{"compound": "SrIrZn2", "space_group": "No. 166", "method": "r²SCAN", "modulus of rigidity (G) [GPa]": 23, "Young's modulus E [GPa]": 62}
{"compound": "Hg3Au2S4", "space_group": "No. 23", "method": "r2SCAN+rVV10", "modulus of rigidity (G) [GPa]": 8, "Young's modulus E [GPa]": 24}
{"compound": "NaCuMn2O6", "space_group": "No. 63", "method": "r2SCAN+rVV10", "modulus of rigidity (G) [GPa]": 51, "Young's modulus E [GPa]": 127}
{"compound": "Rh2PdSi", "space_group": "Pnma", "method": "GGA-PBE", "modulus of rigidity (G) [GPa]": 71.5, "Young's modulus E [GPa]": 192}
{"compound": "ZrCo3B2", "space_group": "P6/mmm", "method": "r²SCAN", "modulus of rigidity (G) [GPa]": 153.5, "Young's modulus E [GPa]": 386}
{"compound": "ThSbI", "space_group": "No. 216", "method": "r2SCAN+rVV10", "modulus of rigidity (G) [GPa]": 13, "Young's modulus E [GPa]": 36}
{"compound": "TiPdSi", "space_group": "No. 62", "method": "r²SCAN", "modulus of rigidity (G) [GPa]": 94.5, "Young's modulus E [GPa]": 241}
{"compound": "KMgSb", "space_group": "No. 129", "method": "r²SCAN", "modulus of rigidity (G) [GPa]": 16, "Young's modulus E [GPa]": 40}
{"compound": "ZrNb2B2", "space_group": "No. 127", "method": "r²SCAN", "modulus of rigidity (G) [GPa]": 136, "Young's modulus E [GPa]": 333}
{"compound": "YAgSi", "space_group": "No. 189", "method": "r²SCAN", "modulus of rigidity (G) [GPa]": 60, "Young's modulus E [GPa]": 148}
{"compound": "VReB2", "space_group": "Amm2", "method": "r²SCAN", "modulus of rigidity (G) [GPa]": 219.8, "Young's modulus E [GPa]": 543}
{"compound": "LuTa2WB8", "space_group": "No. 191", "method": "r²SCAN", "modulus of rigidity (G) [GPa]": 211, "Young's modulus E [GPa]": 506}
{"compound": "LuCuSn", "space_group": "No. 186", "method": "r²SCAN", "modulus of rigidity (G) [GPa]": 61, "Young's modulus E [GPa]": 149}
{"compound": "dimanganese trisulfate", "space_group": "No. 19", "method": "r2SCAN+U", "modulus of rigidity (G) [GPa]": 32.3, "Young's modulus E [GPa]": 76}
{"compound": "beta-tantalum oxide nitride", "method": "r²SCAN", "modulus of rigidity (G) [GPa]": 142, "Young's modulus E [GPa]": 366}
{"compound": "SrRu6As4", "space_group": "No. 187", "method": "GGA-PBE", "modulus of rigidity (G) [GPa]": 89, "Young's modulus E [GPa]": 229}
{"compound": "KEuTa2O6", "space_group": "No. 225", "method": "r²SCAN", "modulus of rigidity (G) [GPa]": 112, "Young's modulus E [GPa]": 284}
{"compound": "BaSc2Se4", "space_group": "No. 63", "method": "r²SCAN", "modulus of rigidity (G) [GPa]": 32, "Young's modulus E [GPa]": 82}
{"compound": "Ca2AlSi2", "space_group": "No. 127", "method": "r²SCAN", "modulus of rigidity (G) [GPa]": 52.1, "Young's modulus E [GPa]": 123}
{"compound": "Li2ZrTeO6", "space_group": "No. 146", "method": "GGA-PBE", "modulus of rigidity (G) [GPa]": 88, "Young's modulus E [GPa]": 214}
{"compound": "TiTaCo", "space_group": "Fddd", "method": "GGA-PBE", "modulus of rigidity (G) [GPa]": 38.9}
{"compound": "Ta2OsB2", "space_group": "No. 128", "method": "GGA-PBE", "modulus of rigidity (G) [GPa]": 166.5, "Young's modulus E [GPa]": 423}
{"compound": "RbTl3PbTe3", "space_group": "C2/m", "method": "r2SCAN+rVV10", "modulus of rigidity (G) [GPa]": 16, "Young's modulus E [GPa]": 41}
{"compound": "HfGeSe", "space_group": "No. 129", "method": "r²SCAN", "modulus of rigidity (G) [GPa]": 78, "Young's modulus E [GPa]": 191}
{"compound": "AlSbO2F4", "space_group": "P21/c", "method": "r²SCAN", "modulus of rigidity (G) [GPa]": 71, "Young's modulus E [GPa]": 152}
{"compound": "Ca2AuZnGe2", "space_group": "No. 26", "method": "r²SCAN", "modulus of rigidity (G) [GPa]": 41, "Young's modulus E [GPa]": 102}
{"compound": "LiTiB4", "space_group": "No. 191", "method": "r²SCAN", "modulus of rigidity (G) [GPa]": 122, "Young's modulus E [GPa]": 286}
{"compound": "YIr2B2", "space_group": "No. 70", "method": "GGA-PBE", "modulus of rigidity (G) [GPa]": 47.5, "Young's modulus E [GPa]": 132}
{"compound": "TmNiSi", "space_group": "Pnma", "method": "GGA-PBE", "modulus of rigidity (G) [GPa]": 67.3, "Young's modulus E [GPa]": 170}
{"compound": "ScCrTcRu", "space_group": "No. 216", "method": "r²SCAN", "modulus of rigidity (G) [GPa]": 84, "Young's modulus E [GPa]": 218}
{"compound": "GdCo4ZnSi3", "space_group": "No. 123", "method": "r²SCAN", "modulus of rigidity (G) [GPa]": 116, "Young's modulus E [GPa]": 285}
{"compound": "epsilon-Ti2N", "space_group": "P42/mnm", "method": "GGA-PBE", "modulus of rigidity (G) [GPa]": 117.9, "Young's modulus E [GPa]": 296}